Computed values

We ran r2SCAN-D4/SMD//B3LYP-D4 on HF2⁻-mediated Sc–N bond scission in the ScN model cluster Sc(OH)2(H2O)-NHSc(OH)2(H2O) in water (3 additional explicit water molecules, 1 M etchant, pathway in which the metal first binds the incoming group) (remark: this method missed its lab check; the metal has fewer neighbors than in many solids, so may react far more easily than its film; the metal may hold too few waters; ωB97M-V's barriers on metals are below measured ones; forms with a further bridge, which can be much lower, were left out) and found that its Gibbs energy barrier at 25 °C (largest rise from the reactants or any minimum reached first) is 42.8 kJ/mol and its log10 of the Eyring rate per bond in s⁻¹ (25 °C, 1 mol/L of etchant) is 5.3.
We ran r2SCAN-D4/SMD//B3LYP-D4 on the aqueous cleavage of the Mo-O bond of MoO2(OH)-OMoO2OH (a cluster model of MoO3) by HO2⁻ (keeping its O-O bond) (3 further explicit waters, etchant at 1 mol/L, a path on which the metal first binds the new group) (remark: this method missed its lab check; the vibrations don't confirm a saddle; the metal has fewer neighbors than in many solids, so may react far more easily than its film; the metal may hold too few waters; ωB97M-V's barriers on metals are below measured ones; forms with a further bridge, which can be much lower, were left out) and found that its Gibbs energy barrier at 25 °C (largest rise from the reactants or any minimum reached first) is 49.0 kJ/mol and its log10 of the Eyring rate per bond in s⁻¹ (25 °C, 1 mol/L of etchant) is 4.2.
We ran LC-ωPBE-D3(BJ)/SMD//B3LYP-D4 on Si–N bond cleavage by F⁻ in the silicon nitride cluster model Si(NH2)2F-NHSiH3 in aqueous solution (2 additional explicit waters, etchant concentration 1 mol/L, associative mechanism, alternative to the lowest-energy path located) (remark: this method missed its lab check; ωB97M-V's Si-N barriers are far below those from measured etch rates) and found that its Gibbs energy barrier at 25 °C (largest rise from the reactants or any minimum reached first) is 77.4 kJ/mol.
When the aqueous cleavage of the Si-N bond of SiH3-NHSiH3 (a cluster model of hydrogen-rich nitride or polysilazane) by OH⁻ (3 further explicit waters, etchant at 1 mol/L, associative path) is calculated with PBE0-D3(BJ)/SMD//B3LYP-D4 (remark: this method missed its lab check; ωB97M-V's Si-N barriers are far below those from measured etch rates), the Gibbs energy barrier at 25 °C (largest rise from the reactants or any minimum reached first) is 45.4 kJ/mol and the log10 of the Eyring rate per bond in s⁻¹ (25 °C, 1 mol/L of etchant) is 4.8.